Computed values

## CdSe2O5 [C2/c]
DD-r2SCANH with spin-orbit coupling results
computed band gap: 5.8 eV

## LiBC [P6_3/mmc]
HSE06 results
computed least direct gap: 1.94 eV

## CuGaTeS [Cc]
HSE06 results
computed least direct gap: 1.65 eV
computed band gap with spin-orbit coupling: 1.57 eV
density: 5.30 g/cm³
energy above competing phases: 39 meV/atom

## CsInI2 [P2_1/c]
phonons at Γ and the response to a field (r2SCAN+rVV10) results
static permittivity, as AMSET was given it: 12.4
polar phonon's effective energy: 10 meV

## Nb2PtTe6 [C2/m]
optB86b-vdW results
density: 8.05 g/cm³
energy above competing phases: 30 meV/atom
states at Fermi level: 0.47 per eV per atom

## SrTe2 [I4/mcm]
r2SCAN results
energy of formation: -1.3 eV/atom

## (001) Mg2Pd2Ga surface [Immm]
RPBE results
remark: on (001), next to Pd
barrier to splitting gaseous H2 in RPBE: 1.05 eV
transition-state energy for splitting H2 in RPBE: 1.05 eV
energy of H2's fragments side by side in RPBE: 0.49 eV

## Ge2Se3 [R-3m]
r2SCAN+rVV10 results
net moment: 0.0 μB/atom

## CuGaSeS [I2_12_12_1]
r2SCAN+rVV10 results
largest acousto-optic figure of merit for longitudinal sound: 38.10 10⁻¹⁵ s³/kg
largest Brillouin figure n⁷p²/ρv: 329.1 10⁻⁹ m² s/kg
change of the mean refractive index with pressure: -10.89 10⁻³ per GPa
largest stress-optic coefficient: 34 per TPa

## Ga4BiAs3 [P-43m]
r2SCAN+rVV10 results
plasmonic quality −ε1/ε2 at 250 nm: 0.44

## (22-1) K3AlO3 surface [C2/m]
r2SCAN results
surface energy: 0.5 J/m2

## La4Bi2Te [I4/mmm]
r2SCAN+rVV10 results
bulk modulus: 54 GPa

## Rb2Sb4O11 [C2/m], (110) surface
r2SCAN results
surface energy: 0.9 J/m2

## Cr2SnTeO8 [Cmmm], temperature: 300
Boltzmann equation in the hybrid HSE06 results
mean width of the phonons, as a share of their frequency, at 300 K by the Boltzmann equation in HSE06: 0.60 %
share of the lattice thermal conductivity that is tunnelling between modes at 300 K by the Boltzmann equation in HSE06: 1.00 %

## GeSeS [P2_1/c]
r2SCAN+D4 results
bulk modulus: 16 GPa

## RbLi2P [Pmmn]
r2SCAN+rVV10 results
volume: 23 Å³/atom

## Mg2Ga2SeS4 [P-3m1]
HSE06 results
computed band gap: 1.2 eV

## Zn3BeTe4 [P-43m]
r2SCAN0 results
electronic permittivity: 6.82
lowest optical vibration at Γ: 62 cm⁻¹
highest vibration at Γ, with the longitudinal shift: 435 cm⁻¹

## (10-12) Y4AlN3 surface [P6_3/mmc]
r2SCAN results
surface energy: 1.4 J/m2

## NiOsF6 [R-3]
r2SCAN results
remark: the magnetic order is undecided
largest atomic moment: 1.68 μB
magnetisation: 0.00 T

## orthorhombic Lu2Mo3O12
HSE06 results
computed band gap: 5.6 eV

## Pr3TbO6 [R-3]
HSE06 results
remark: 4f levels left out
computed band gap: 5.3 eV

## Li3Zn [I4/mmm]
r2SCAN+rVV10 results
volume: 16 Å³/atom

## LuCuW2O8 [P2/c]
r2SCAN+rVV10 results
density: 8.65 g/cm³
energy above competing phases: -1 meV/atom
cohesive energy: 6.51 eV/atom